First-principles data

Within RPBE//rev-vdW-DF2, Co(cyclo[CCHCHCHCH])* → Co* + cyclo[CCHCHCHCH]* on Al/Co-terminated CoAl(110) (remark: the saddle has no imaginary mode on a rigid slab) is found to have a barrier height from the adsorbed reactant to the transition state of 0.83 eV.
Within optB88-vdW//rev-vdW-DF2, the elementary step SiHCl* + * → SiCl* + H* on Ni(111) (remark: the same calculation in rev-vdW-DF2 missed its lab check; the saddle is mainly another motion than the bond's breaking) is found to have a barrier height from the adsorbed reactant to the transition state of 0.08 eV.
Within rev-vdW-DF2, the reaction CHCHC* → CHC* + CH* on Si-terminated IrSi(011) (axes b < a < c) (remark: this method missed its lab check; the barrier may be far too high, as the path may not begin at the reactant's lowest pose) is found to have a barrier height from the adsorbed reactant to the transition state of 1.79 eV.
the reaction SiHOC(CH3)(CHC(CH3)(O))* → SiOC(CH3)(CHC(CH3)(O))* + H* on Ir(211) was studied in RPBE//rev-vdW-DF2, where its barrier height from the adsorbed reactant to the transition state equals 0.91 eV.
Ni(cyclo[CCHCHCHCH])(NO)* → Ni(NO)* + cyclo[CCHCHCHCH]* on the Al/Ni-terminated NiAl(110) surface was studied in RPBE//rev-vdW-DF2 (remark: the barrier may be too low, as DFT didn't follow the whole path; DFT didn't follow the whole path), where its barrier height from the adsorbed reactant to the transition state equals 1.60 eV.
breakdown of CHCN already adsorbed on tungsten (110) into CH* and CN* was studied in RPBE//rev-vdW-DF2, where its barrier height from the adsorbed reactant to the transition state equals 0.35 eV.
Within optB88-vdW//rev-vdW-DF2, the reaction cyclo[CCCHCHCH]* → CHCHCHCC* on Ni-terminated δ-Ni2Si(100) (axes b < a < c) (remark: the same calculation in rev-vdW-DF2 missed its lab check) is found to have a barrier height from the adsorbed reactant to the transition state of 1.32 eV.
Within optB88-vdW//rev-vdW-DF2, the reaction Hacac* → acac* + H* on Si-terminated MnP-type RhSi(011) (axes b < a < c) (Hacac: acetylacetone (enol), acac: acetylacetonate) (remark: the same calculation in rev-vdW-DF2 missed its lab check; the barrier may be too low, as DFT didn't follow the whole path) is found to have a barrier height from the adsorbed reactant to the transition state of 0.57 eV and a transition-state energy referenced to the vapor-phase reactant of -1.00 eV.
Ta((CH3)3CNH)(NH2)(ad) → Ta(NH2)(ad) + (CH3)3CNH(ad) (ε-TaN(10-11) slab, N termination) was studied in rev-vdW-DF2 (remark: this method missed its lab check), where its barrier height from the adsorbed reactant to the transition state equals 0.75 eV.
Within rev-vdW-DF2, the elementary step *SiCl3N(C(CH3)(NCH(CH3)2))(CH(CH3)2) → *SiCl3 + *iPr-amd on the Si termination of CoSi2(111) (iPr-amd: N,N'-diisopropylacetamidinate) (remark: this method missed its lab check; a lower, chelated state may have been missed; a lower path, on which other bonds change too, may exist) is found to have a barrier height from the adsorbed reactant to the transition state of 2.17 eV.
Within RPBE//rev-vdW-DF2, the reaction Ti(CH3NCH2)(N(CH3)2)* → Ti(N(CH3)2)* + CH3NCH2* on Si-terminated TiSi(210) (axes b < c < a) (remark: the saddle has no imaginary mode on a rigid slab) is found to have a barrier height from the adsorbed reactant to the transition state of 1.26 eV.
Within optB88-vdW//rev-vdW-DF2, the reaction Si(CH3)(OC(CF3)(CHC(CF3)(O)))* → hfac* + SiCH3* on Ru(0001) (hfac: hexafluoroacetylacetonate) (remark: the same calculation in rev-vdW-DF2 missed its lab check) is found to have a barrier height from the adsorbed reactant to the transition state of 0.29 eV.
Within rev-vdW-DF2, the reaction Mo(PhEt)* → Mo* + PhEt* on Mo(110) (PhEt: ethylbenzene) (remark: this method missed its lab check) is found to have a barrier height from the adsorbed reactant to the transition state of 0.45 eV.
Within optB88-vdW//rev-vdW-DF2, Br transfer to the surface (SiBr2* → SiBr* + Br*) on the Si-terminated C54-TiSi2(111) slab with a preadsorbed Si adlayer of 17.6 atoms nm⁻² (1.36 nm² cell) (remark: the same calculation in rev-vdW-DF2 missed its lab check on clean surfaces' barriers; the surface itself rearranges; the layer rearranges into a lower form than its reference; the layer has a lower arrangement that the search missed; the barrier may be far too high, as the path may not begin at the reactant's lowest pose; the search may have missed a lower arrangement of the layer) is found to have a barrier height from the adsorbed reactant to the transition state of 0.69 eV and a reverse barrier referenced to the products adsorbed separately of 1.19 eV.
cleavage of fluorine from surface-bound SiClF, with SiCl and F both staying adsorbed, on Mo5Si3(110) terminated by silicon was studied in rev-vdW-DF2 (remark: this method missed its lab check), where its barrier height from the adsorbed reactant to the transition state equals 0.85 eV.
Within r2SCAN+rVV10//rev-vdW-DF2, the reaction SiBr2I* → SiBr2* + I* on Si-terminated hexagonal MoSi2(10-11) (remark: the same calculation in rev-vdW-DF2 missed its lab check; the surface itself rearranges) is found to have a barrier height from the adsorbed reactant to the transition state of 0.12 eV.
the surface reaction P2* → 2 P* over the Al-terminated (110) plane of Al3Ta was studied in rev-vdW-DF2 (remark: this method missed its lab check; the barrier may be too low, as DFT didn't follow the whole path), where its barrier height from the adsorbed reactant to the transition state equals 1.12 eV.
Within rev-vdW-DF2, HN(CH3)2(ads) → N(CH3)2(ads) + H(ads) on Si-terminated tetragonal WSi2(112) (remark: this method missed its lab check) is found to have a barrier height from the adsorbed reactant to the transition state of 0.97 eV and a transition-state energy referenced to the vapor-phase reactant of -0.47 eV.
the reaction NHNH* → 2 NH* on Rh(111) was studied in RPBE//rev-vdW-DF2, where its barrier height from the adsorbed reactant to the transition state equals 0.89 eV and its transition-state energy referenced to the vapor-phase reactant equals -0.19 eV.
N–O bond cleavage in adsorbed NO, leaving N* and O*, on Mo3Si(110) with Si termination was studied in RPBE//rev-vdW-DF2 (remark: the saddle has no imaginary mode on a rigid slab), where its barrier height from the adsorbed reactant to the transition state equals 0.61 eV.
Within rev-vdW-DF2, the surface reaction CH3CNCH3_ads → CH3CNCH2_ads + H_ads on RhAl(110), Al/Rh termination (remark: this method missed its lab check) is found to have a barrier height from the adsorbed reactant to the transition state of 1.30 eV.
the reaction CH3NH* → CH3N* + H* on Si-terminated TaSi2(10-12) was studied in r2SCAN+rVV10//rev-vdW-DF2 (remark: the same calculation in rev-vdW-DF2 missed its lab check), where its barrier height from the adsorbed reactant to the transition state equals 1.36 eV.
the reaction CHNH2* → NH2* + CH* on Co/Si-terminated CoSi(100) was studied in r2SCAN+rVV10//rev-vdW-DF2 (remark: the same calculation in rev-vdW-DF2 missed its lab check; the slab's lower magnetic state isn't used), where its barrier height from the adsorbed reactant to the transition state equals 1.39 eV.
Within RPBE//rev-vdW-DF2, breakdown of CNCO already adsorbed on cobalt (0001) into CN* and CO* is found to have a barrier height from the adsorbed reactant to the transition state of 0.86 eV.